First-principles data

[PBEsol (partly with r2SCAN force constants) + T-matrix and Boltzmann transport] 4H-silicon carbide, Co_{Si}, 4H, hex. Si site, net charge +1, excl. free-carrier scattering, orientation avg. (remark: the same calculation in r2SCAN missed its lab check on dopants that give free carriers; the defect's scattering is probably a little low; from a small supercell, whose images affect the defect strongly): lattice thermal conductivity at 300 K (1e17 defects/cm³) = 424 W/(m K), lattice thermal conductivity at 300 K (1e18 defects/cm³) = 417 W/(m K), lattice thermal conductivity at 300 K (1e19 defects/cm³) = 364 W/(m K), lattice thermal conductivity at 300 K (1e20 defects/cm³) = 222 W/(m K), lattice thermal conductivity at 300 K (1e21 defects/cm³) = 100 W/(m K)